DFT results

HSE06 predicts that Zn2Hg2CdTe5(100) [C2] (15.0 Å film) has a mean nearest-neighbour (NN) spacing of 2.651 Å, a slab thickness between the outermost nuclei of 15.09 Å and a shortest interatomic distance d_min of 2.459 Å.
rev-vdW-DF2 predicts that As substituting for Te (next to 4 Cd) in Cd3PbSe2Te2 [Cm] (1 in 8) (remark: doubtful: it includes the strain energy of another functional's geometry) has a substitution energy of 1.38 eV.
HSE06 predicts that Mo2C(11-20) [R-3m] (7.4 Å film) has a computed bandgap of 0.00 eV. As measured, bulk Mo2C (hexagonal, L'3 type, P63/mmc) has a band gap of 0 eV (a metal, no gap).
r2SCAN+rVV10 predicts that CuTi2H2 [I4/mmm] has a N(E) within ~0.4 eV of E_F of 0.642 states/eV per atom.
LDA gives a sheet of 2H-CdI2 [P-3m1] (4 layers) an ionisation energy of 6.34 eV.
LDA gives neutral interstitial O in PdTa2Ti5 [Fmm2] (32-atom cell) a N(E) within ~0.4 eV of E_F of 1.288 states/eV per atom.
r2SCAN gives Cu4Mo3WO14 [P1] a mean bond length at the W site for 4-fold coordination of 1.851 Å.
HSE06 gives a film, in (100) orientation, of Al5Ni2Ti (about 8 Å thick (on the ordered crystal's own axes), with Ru for the outermost Al) a workfunction of 4.55 eV.
TM gives Y2SbTe [P4/mmm] a N(E) within ~0.2 eV of E_F of 0.379 states/eV per atom and an average electron speed at the Fermi level of 7.115 10⁵ m/s.
HSEsol predicts that AlDy(110) [Pm-3m] (5.0 Å film) has a workfunction of 3.06 eV.
r2SCAN gives PtTi [Pnma] (remark: doubtful: it includes the strain energy of another functional's geometry) an E_f of -0.99 eV atom⁻¹.
AM05 gives the (11-20) surface of Sc4Pt2AgZn [R-3m] (11.6 Å film) a computed bandgap of 0.00 eV.
r2SCAN gives Ga2ZnMgBa(100) [I-4m2] (4.5 Å film) a workfunction of 2.62 eV.
PBEsol predicts that Pt3AgTa [Cm] has a volume of 15.6 Å^3/atom.
optB88-vdW gives Sc substituting for Nb in Cu2NbZr3 [P4/mmm] (1 in 4) (remark: doubtful: it includes the strain energy of another functional's geometry) a substitution energy of -0.01 eV.
LDA predicts that InTi [Pmma] (remark: doubtful: it includes the strain energy of another functional's geometry) has an E_f of -0.16 eV atom⁻¹.